{"formula": "Cu5ZnP2BiAs", "sg": "Amm2, No. 38", "xc": "PBE", "minimum optical phonon frequency ω_min at the Γ point (imaginary modes negative) [cm^-1]": -84.14}
{"formula": "AlIn2Sb3", "sg": "Imm2, No. 44", "xc": "r²SCAN", "volume [Å³/atom]": 33.2}